Calculated properties

Task: estimate the r²SCAN result for Na2Bi2O2SSe (P4mm, no. 99).
Answer: average electron effective mass 0.26 mₑ

Q: What does LDA give for Ag2CdO4 (I41/a)?
A: The average electron effective mass is 2.77 mₑ.

Task: estimate the r²SCAN result for Sr4Se2BrCl3 (Cm) (remark: doubtful).
Answer: average electron effective mass 0.58 mₑ

Task: estimate the r2SCAN+D3(BJ)-ATM result for BaO4IBr (Aea2, no. 41).
Answer: average electron effective mass 0.71 mₑ

Q: What does r²SCAN give for InAl3BiAs3 (Pm, no. 6)?
A: The average electron effective mass is 0.09 mₑ.

Task: estimate the r²SCAN result for KCdP (P63/mmc, no. 194).
Answer: average electron effective mass 0.08 mₑ

Q: What does r²SCAN give for Cd6Se3Te2S (P31m)?
A: The average electron effective mass is 0.10 mₑ.

Task: estimate the rVV10 result for Br3F (Cmc21).
Answer: average electron effective mass 0.52 mₑ

Task: estimate the HSE06 result for LiScC (F-43m).
Answer: average electron effective mass 0.68 mₑ

Q: What does r2SCAN+rVV10 give for NaRbS (P42/mmc, no. 131)?
A: The average electron effective mass is 0.33 mₑ.

Task: estimate the PBEsol result for ScAuO2 (P63/mmc, no. 194) (+0.5% biaxial strain in the (0001) plane) (remark: doubtful).
Answer: average electron effective mass 0.63 mₑ

Q: What does r²SCAN give for Rb2NaTlI4 (P2/m, no. 10)?
A: The average electron effective mass is 0.54 mₑ.

Task: estimate the r²SCAN result for HgAlSCl (P3m1, no. 156).
Answer: average electron effective mass 0.37 mₑ

Task: estimate the r²SCAN result for BeHg3S4 (P-43m).
Answer: average electron effective mass 0.11 mₑ

Task: estimate the r2SCAN+D3(BJ) result for KAcSeTe (R3m).
Answer: average electron effective mass 0.54 mₑ

Q: What does PBEsol give for Mg2SrS3 (P-3m1, no. 164)?
A: The average electron effective mass is 0.45 mₑ.